First-principles data

According to r²SCAN, a T2-Ta5SiB2(103) slab in I4/mcm has a specific surface energy of 3.28 J m⁻².

According to r²SCAN, a monoclinic Ta2N3F(10-1) slab in P21 has a specific surface energy of 1.05 J m⁻².